First-principles data

## AgCu4Al5 (C2/m), +1.2% uniaxial strain along [010]
DFT (r2SCAN) results
unit cell dimension a: 12.24 Å
length of lattice vector b: 4.110 Å
lattice parameter c: 7.008 Å
calculated density: 5.681 g cm⁻³
mean NN distance: 2.480 Å
minimum distance from Ag to its nearest neighbors: 2.644 Å

## tetragonal lutetium oxide iodide (LuOI) (P4/nmm, no. 129), (001) biaxial strain, ε = -2%
PBE+D3(BJ) results
computed minimum direct energy gap: 3.538 eV

## trigonal In2AlNAs2 (P3m1, no. 156)
WC results
density of states N(E) averaged over approximately E_F ± 0.2 eV: 0.120 states/eV per atom

## tetragonal Ba3ZrTi2S9 (P4mm, no. 99)
DFT (PBE) results
remark: doubtful: it includes the strain energy of another functional's geometry
ΔE_f: -1.68 eV per atom

## hexagonal SbB2N3 (P6_3/mmc, no. 194)
rev-vdW-DF2 results
ΔE_f: 1.30 eV per atom

## tetragonal NaAs (P4/mmm, no. 123)
PET-OMat-S (machine-learned potential) results
Debye temperature from elastic constants: 322.5 K

## trigonal Mg2ZnO3 (P-3m1, no. 164), (0001) biaxial strain, ε = -2.4%
DFT (r2SCAN) results
unit cell dimension a: 2.920 Å
lattice parameter c: 14.79 Å
calculated density: 4.928 g cm⁻³
mean NN distance: 2.079 Å
minimum distance from O to its nearest neighbors: 2.068 Å
first-shell O bond distance (max.): 2.115 Å

## K2NaAlF6 (Fm-3m)
DFT (r2SCAN) results
electron effective mass m*: 0.54 m_0

## monoclinic zinc metasilicate (ZnSiO3) (Cm, no. 8), +2% strain along the [001] axis, no transverse cell relaxation
PBE+D3 results
electron effective mass m*: 0.31 m_0

## orthorhombic InGaAs2 (Aem2, no. 39), -1.5% strain along the [001] axis, no transverse cell relaxation
PBE0 results
computed minimum direct energy gap: 1.535 eV
experimental value: unstrained Ga0.5In0.5As (alloy, F-43m): band gap 0.81 eV

## hexagonal W3MoSe8 (P-6m2, no. 187)
PBE+D3(BJ) results
unit cell dimension a: 3.279 Å
lattice parameter c: 25.55 Å
calculated density: 8.931 g cm⁻³
mean NN distance: 2.532 Å

## zinc-blende ZnTe
HSE06+SOC results
computed band-gap energy: 1.80 eV
experimental value: band gap 2.26 eV (cubic, 300 K)